{"compound": "Na2AgAuTeSe", "space_group": "Pmm2", "method": "HSE06", "remark": "doubtful: it includes the strain energy of another functional's geometry", "energy of mixing from Na2Ag2TeSe and Na2Au2TeSe in the P4mm structure [meV/atom]": -7.658}